Computed values

Formula & Space group & Theory & Volume [Å³/atom] \\
\hline
Ba2PtO (barium platinum oxide) & No. 194 & DFT-r2SCAN & 26.3 \\
Hf-Rh-Hg compound Hf3Rh4Hg2 & No. 139 & r2SCAN+rVV10 & 17.6 \\